{"compound": "wurtzite GaN", "space_group": "P63mc", "system": "Sb dopant on a N site (Sb_N), charge +1, spin 1/2, about C1 symmetry, nucleus: Ga with 3 N at 1.92 to 1.94 Å and 1 Sb at 2.41 Å, 2.41 Å from the atom with the most spin", "method": "r²SCAN on HSE06 geometries", "remark": "the isotropic part lacks core polarization; in a test radical the isotropic part was over 25% off the all-electron value", "⁶⁹Ga isotropic hyperfine coupling [MHz]": -41.6, "dipolar hyperfine coupling T(⁶⁹Ga) (A∥ = A_iso + 2T) [MHz]": 5.75}